{"formula": "tetragonal Pb2ZrSnO6", "sg": "P4/mmm", "xc": "GW (G₀W₀@PBE)", "theoretical E_gap [eV]": 2.9}
{"formula": "orthorhombic Fe3Co2Mn", "sg": "Cmmm", "xc": "PET-OMat-S (machine-learned potential)", "remark": "without LO-TO splitting", "highest-frequency Γ mode without LO–TO splitting [cm⁻¹]": 302}